When PdPtH6 in R-3 is calculated with TM, the theoretical band gap is 0.00 eV. We ran GW (G₀W₀@r2SCAN) on Cs3F4Tl in R3m, #160 and found that its theoretical band gap is 6.68 eV.